Simulation summary

- InGaZnO₄ in the amorphous phase, In atom (bonded to 6 O at 2.09 to 2.25 Å), defect-free, quenched sample 3: LAK on r2SCAN geometries (remark: such values missed their lab check, which had only other elements; a learned potential made the glass) ¹¹⁵In quadrupolar coupling constant C_Q 218 MHz